Simulation summary

## S substituting for Co at the Σ5 (310)[001] symmetric tilt grain boundary in fluorite CoSi2, 1.12 solute atoms per nm²
RPBE results
remark: not checked against measurements; a lower structure may exist; a lower, rearranged form isn't counted
segregation energy from the same sort of site in bulk CoSi2 (negative if bound) (most stable site): -0.43 eV